First-principles data

amorphous Si3N4 with 4.3 NH2 and 4.3 NH per nm², etch step (*N)SiF3 + HF(g) → *NH + SiF4(g) (HF breaking the last Si-N back bond; once the site has reacted with 2 HF; the site also has a dative bond to *NH2), at the Si that starts bonded to F at 1.61, F at 1.61, F at 1.63, N at 1.73 and N at 2.15 Å, whose 1.73 Å bond breaks, 1.16 nm² cell; HSE06-D3(BJ)//r2SCAN+rVV10 (remark: one patch of a glass that a learned potential made; one site of one small amorphous model; the surface is metastable, as it has a lower form); calculated gap of the thin slab with its surface states (before the step): 4.64 eV; highest occupied level of the slab (before the step, relative to vacuum): -5.59 eV; lowest unoccupied level of the slab (before the step, relative to vacuum): -0.95 eV
SiO2(101) surface in the α-cristobalite phase with a silanol number of 4.9 OH/nm² (single silanols), etch step (*O)2TiF2 + HF(g) + H2O(g) → (*O)TiF3 + *OH + H2O(g) (HF breaking the Ti-O back bond, with H2O as the proton's relay; once the site has reacted with 1 HF; Ti in place of the reacting Si atom; the site also has a dative bond to *OH), 1.63 nm² cell; HSE06-D3(BJ)//r2SCAN+rVV10; calculated gap of the thin slab with its surface states (before the step): 6.01 eV; highest occupied level of the slab (before the step, relative to vacuum): -9.25 eV; lowest unoccupied level of the slab (before the step, relative to vacuum): -3.23 eV; calculated gap of the thin slab with its surface states (after the step, with any gaseous product gone): 5.19 eV; highest occupied level of the slab (after the step, with any gaseous product gone, relative to vacuum): -8.96 eV; lowest unoccupied level of the slab (after the step, with any gaseous product gone, relative to vacuum): -3.77 eV
amorphous Al2O3 with 7.2 F per nm², etch step HF(g) → F (on 1 Al) + H (on 1 O) (HF splitting its H-F bond, starting over Al and O), 1.11 nm² cell; HSE06-D3(BJ)//r2SCAN+rVV10 (remark: one patch of a glass that a learned potential made; the surface is metastable, as it has a lower form); calculated gap of the thin slab with its surface states (before the step): 5.53 eV; highest occupied level of the slab (before the step, relative to vacuum): -9.28 eV; lowest unoccupied level of the slab (before the step, relative to vacuum): -3.74 eV; calculated gap of the thin slab with its surface states (at the transition state): 5.56 eV
H-covered Si(110) with one adatom bound to each topmost Si, etch step (*Si)(*SiH)2SiH + CF2(g) → (*SiH)2SiH-CF2-*Si (CF2 inserting into the Si-Si back bond), 1.25 nm² cell; HSE06-D3(BJ)//r2SCAN+rVV10 (remark: its k-points omit Γ, so the gap may be too wide); calculated gap of the thin slab with its surface states (before the step): 2.51 eV; highest occupied level of the slab (before the step, relative to vacuum): -5.54 eV; lowest unoccupied level of the slab (before the step, relative to vacuum): -3.03 eV; calculated gap of the thin slab with its surface states (at the transition state): 1.95 eV; calculated gap of the thin slab with its surface states (with the products adsorbed): 2.55 eV
H-covered diamond(111), reaction H* + H* → H2(g) (recombinative desorption) at two neighbouring top atoms (C-H and C-H), 0.88 nm² cell; HSE06-D3(BJ)//r2SCAN+rVV10 (remark: its k-points omit Γ, so the gap may be too wide); calculated gap of the thin slab with its surface states (before the step): 3.76 eV; highest occupied level of the slab (before the step, relative to vacuum): -4.42 eV; lowest unoccupied level of the slab (before the step, relative to vacuum): -0.66 eV; calculated gap of the thin slab with its surface states (at the transition state): 2.97 eV; calculated gap of the thin slab with its surface states (after the step, with any gaseous product gone): 2.77 eV; highest occupied level of the slab (after the step, with any gaseous product gone, relative to vacuum): -4.35 eV
adsorbate-free GaN(10-10), etch step HBr(g) → Br (on 1 Ga) + H (on 1 N) (HBr splitting its H-Br bond, starting over Ga and N), 0.99 nm² cell; r2SCAN+rVV10; calculated gap of the thin slab with its surface states (before the step): 1.92 eV; calculated gap of the thin slab with its surface states (with the products adsorbed): 1.99 eV
H-covered Ge(110) with one adatom bound to each topmost Ge, etch step (*Ge)(*GeH)2GeH + H2O(g) → (*Ge)(*GeH)2Ge(OH) + H2(g) (H2O replacing H), 1.36 nm² cell; HSE06-D3(BJ)//r2SCAN+rVV10 (remark: its k-points omit Γ, so the gap may be too wide); calculated gap of the thin slab with its surface states (before the step): 2.47 eV; highest occupied level of the slab (before the step, relative to vacuum): -5.13 eV; lowest unoccupied level of the slab (before the step, relative to vacuum): -2.66 eV; calculated gap of the thin slab with its surface states (at the transition state): 2.39 eV; calculated gap of the thin slab with its surface states (after the step, with any gaseous product gone): 2.47 eV; highest occupied level of the slab (after the step, with any gaseous product gone, relative to vacuum): -5.30 eV
adsorbate-free AlN(10-10), etch step *NH + HCl(g) → Cl (on 1 Al) + *NH-H (HCl splitting its H-Cl bond; once the site has reacted with 1 HCl), 0.93 nm² cell; HSE06-D3(BJ)//r2SCAN+rVV10; calculated gap of the thin slab with its surface states (before the step): 3.78 eV; highest occupied level of the slab (before the step, relative to vacuum): -6.76 eV; lowest unoccupied level of the slab (before the step, relative to vacuum): -2.98 eV; calculated gap of the thin slab with its surface states (at the transition state): 3.66 eV; calculated gap of the thin slab with its surface states (with the products adsorbed): 3.98 eV
(0001)-oriented 4H-SiC whose topmost Si atoms each carry one OH, etch step (*C)3Si(OH) + HF(g) → (*C)2SiF(OH) + *CH (HF breaking the Si-C back bond), 0.98 nm² cell; HSE06-D3(BJ)//r2SCAN+rVV10 (remark: on the hexagonally stacked one of this polytype's two terraces); calculated gap of the thin slab with its surface states (before the step): 3.38 eV; highest occupied level of the slab (before the step, relative to vacuum): -6.29 eV; lowest unoccupied level of the slab (before the step, relative to vacuum): -2.91 eV; calculated gap of the thin slab with its surface states (at the transition state): 3.35 eV; calculated gap of the thin slab with its surface states (with the products adsorbed): 3.33 eV
amorphous Si2N2O terminated with 1.7 NH2, 3.4 OH and 3.4 NH groups per nm², etch step (*NH)2(*O)Si(OH) + HCl(g) → (*NH)(*O)SiCl(OH) + *NH2 (HCl breaking the Si-N back bond), at the Si that starts bonded to O at 1.62, O at 1.66, N at 1.70 and N at 1.73 Å, whose 1.73 Å bond breaks, 1.18 nm² cell; HSE06-D3(BJ)//r2SCAN+rVV10 (remark: one patch of a glass that a learned potential made; one site of one small amorphous model; the surface is metastable, as it has a lower form); calculated gap of the thin slab with its surface states (before the step): 5.19 eV; highest occupied level of the slab (before the step, relative to vacuum): -6.25 eV; lowest unoccupied level of the slab (before the step, relative to vacuum): -1.06 eV
bare Si0.5Ge0.5(100), with buckled dimers (p(2×2)), etch step CCl4(g) → CCl2 (near the surface, with no covalent bond to it) + Cl (on 1 Ge) + Cl (on 1 Si) (CCl4 breaking its C-Cl bond), 1.22 nm² cell; HSE06-D3(BJ)//r2SCAN+rVV10 (remark: its k-points omit Γ, so the gap may be too wide; one random arrangement of the alloy); calculated gap of the thin slab with its surface states (before the step): 0.92 eV; highest occupied level of the slab (before the step, relative to vacuum): -5.43 eV; lowest unoccupied level of the slab (before the step, relative to vacuum): -4.51 eV; calculated gap of the thin slab with its surface states (with the products adsorbed): 1.05 eV
fluorinated anatase TiO2(101), with 5.2 terminal F and 5.2 bridging F per nm², etch step *TiF2 + *O + HF(g) + HF(g) → *TiF2-F + *O-H + HF(g) (HF splitting its H-F bond over TiF2 and O, with a second HF as the proton's relay), 1.16 nm² cell; HSE06-D3(BJ)//r2SCAN+rVV10; calculated gap of the thin slab with its surface states (before the step): 4.07 eV; highest occupied level of the slab (before the step, relative to vacuum): -10.55 eV; lowest unoccupied level of the slab (before the step, relative to vacuum): -6.48 eV; calculated gap of the thin slab with its surface states (at the transition state): 4.09 eV; calculated gap of the thin slab with its surface states (after the step, with any gaseous product gone): 4.09 eV; highest occupied level of the slab (after the step, with any gaseous product gone, relative to vacuum): -10.55 eV